* Al3Ni2 (P-3m1), P bound to the Ni vacancy, P with 8 Al and 3 Ni neighbors: r²SCAN shortest P-Al distance 2.49 Å, shortest P-Ni distance 2.66 Å, distance of P from the nearest ideal Ni site (a vacated one) 0.03 Å